Computed values

formula, space group, system, method, remark, result
gas-phase dissociative electron attachment e⁻ + Si(OMe)3(Me-amd) → Si(OMe)2(Me-amd)⁻ (rearranged) + OCH3, -, "Me-amd: N,N'-dimethylacetamidinato", r2SCAN-D4//ωB97X-D3(BJ), not checked against measurements, thermochemical threshold at 0 K 3.72 eV
"Ru(0001), with a quarter layer of O in hcp hollows (2×2)", -, "band of the umbrella of CH3 bonded to three Ru (one mode per cell) at the reacting site after the step AlMe3 → AlMe2* + Me*, 1.0 nm² cell", rev-vdW-DF2, such values missed their lab check in r2SCAN+rVV10; the product may have lower forms, band position (harmonic approximation) 1238 cm^-1
amorphous TiSi2O6, -, "reaction Si-O + NH3 → Si-NH2 + H-O of one molecule with one Si-O bond, at one 1.63 Å bond picked as typical, with the attacked Si bonded to 4 O, and the leaving O to 2 Si at an angle of 126° to the bond", PBE0-D3(BJ) on r2SCAN+rVV10 geometries, "barely checked against measurements; a learned potential made the glass; other bonds change too; probably about 0.2 eV too low, to judge by coupled cluster on molecules; the search is unsure in glasses with a metal; counted from a lower form of the glass", energy of the transition state with respect to the separated reactants (free molecule and glass) 1.73 eV
CaF2, Fm-3m, "F vacancy neighboring Y substituting for Ca, most stable geometry for each charge state", r²SCAN, not checked against measurements, "relaxation volume in charge state 0 3.1 Å^3; strain derivative of the formation energy in charge state 0 under tensile biaxial strain in the (001) plane -25 meV/%; strain derivative of the defect formation energy for uniaxial stress along [110] (tensile strain positive), charge state 0, minimum over defect orientations -9 meV/%; dE_f/dε for uniaxial stress ∥ [110] (ε > 0 in tension, q = 0, max. over orientations) -3 meV/%"
Cl-for-O substitution in amorphous In-Zn oxide with 1 In to every 2 Zn, -, at the oxygen site bound to zinc at 1.96 and 2.03 Å and to indium at 2.06 and 2.46 Å prior to defect formation, HSE06, "a learned potential made the glass; not checked against measurements; one site in one model; one of its charges may have a lower form; the ion has left its site, so it's more like an interstitial near a neutral vacancy; includes a lasting rearrangement of the glass", (+/-) defect level below the bottom of the conduction band -0.57 eV
monoclinic ZrO2, -, "Ru substituting for Zr, charge -3, spin 1/2, about C1 symmetry, nucleus: O with 3 Zr at 2.07 to 2.16 Å, 2.99 Å from the atom with the most spin", r2SCAN on HSE06 geometries, this charge is never the stable one; in a test radical the isotropic part was over 25% off the all-electron value, ¹⁷O isotropic hyperfine coupling constant -20.5 MHz; A_dip(¹⁷O) (A∥ = A_iso + 2A_dip) -3.71 MHz
amorphous InGaZnO4 with a surface OH density of 6.9 nm⁻², -, "band of the rock of CH3 bonded to C (mixed with the O-C stretch of CH2 bonded to C and O; C-C stretch of CH3 bonded to C; the 2nd highest in wavenumber of 3 such; 3 modes per cell) at the reacting site after the step O-H* + Si(OEt)4 → O-Si(OEt)3* + EtOH, A_cell = 1.2 nm²", r2SCAN+rVV10, "such values missed their lab check in r2SCAN+rVV10; one small patch, and a learned potential made the glass; the product may have lower forms", harmonic frequency ω of the band's lowest-frequency mode 1115 cm^-1; harmonic vibrational frequency of the band's highest mode 1125 cm^-1
cubic Y2O3, Ia-3, "Al on Y's site next to F on O's site, in its lowest form at each charge", HSE06, not checked against measurements, "variation in defect formation energy with Fermi level at the top of the valence band, charge state -1, isotropic volume change of -1.5% 25 meV; variation in defect formation energy with Fermi level at the top of the valence band, charge state -1, isotropic volume change of +1.5% -34 meV; E_f(ε) − E_f(0) for charge state q = -1 with EF at the VBM, biaxial strain ε = -2% in the (001) plane, most favorable orientation -52 meV; E_f(ε) − E_f(0) for charge state q = -1 with EF at the VBM, biaxial strain ε = +2% in the (001) plane, most favorable orientation -139 meV; formation enthalpy change of the defect in charge state -1 with uniaxial loading along [110] to -1% strain, preferred orientation, Fermi energy at the valence-band edge -70 meV; formation enthalpy change of the defect in charge state -1 with uniaxial loading along [110] to +1% strain, preferred orientation, Fermi energy at the valence-band edge -82 meV"
fluorinated m-HfO2(-111) (18.3 F/nm²), -, "recoil ejection of HfF from the surface, outward-normal kick to the whole HfF group, 4 Hf-O and 4 Hf-F bonds to the surface, Hf 2.02 Å below the highest atom, 1.31 nm² cell, 0 K", r²SCAN, not checked against measurements, energy required to fully detach neutral HfF without re-optimisation of either fragment 20.39 eV
protolytic elimination of CH3OH from Si(NH2)(OCH3)3 + NH3 to form Si(NH2)2(OCH3)2 in the gas phase, -, -, CCSD(T)//ωB97X-D3(BJ), -, reaction enthalpy ΔHr (298 K) 46.4 kJ/mol
polar orthorhombic (Pca21) Hf0.5Zr0.5O2 with La on 9.38% of the cation sites and V on 9.38% of the cation sites, -, "0 GPa, Hf13Zr13La3V3O64 quasirandom supercell, single configuration", r2SCAN+rVV10, not checked against measurements; the polar phase is strongly distorted, average high-frequency dielectric constant ε∞ 5.04
Ge, Fd-3m, "Ge-site Mn impurity at the 90-degree Shockley partial dislocation, Burgers vector 1/6⟨112⟩, line along ⟨110⟩, glide plane (111), core structure: glide set, with the single-period reconstruction, one defect per 16.1 Å of line", r²SCAN, not checked against measurements, (0/-1) transition level above the bulk valence band maximum for the defect at the dislocation core 0.10 eV; bulk defect level (0/-1) above Ev 0.13 eV; bulk defect level (-1/-2) above Ev 0.29 eV